First-principles data

CuK2O2, (110) surface slab, about 11 Å thick (on the ordered crystal's own axes), with Co for the outermost Cu | LDA (remark: doubtful: the run may have ended in a false, metastable or unconverged electronic or spin state) | magnetic moment: 0.28 μB per atom
Nb5Se4 (#87), vanadium on the Nb site (7-fold site), 1 in 15 | SevenNet-l3i5 (machine-learned potential) | substitution energy: 0.14 eV
ordered In0.6Al0.4P0.2Sb0.8 (#160) | PBEsol | formation energy: -0.10 eV per atom
CSY2 (#194), (11-20) surface plane, 3.7 Å film | HSE06 | electron affinity: 1.88 eV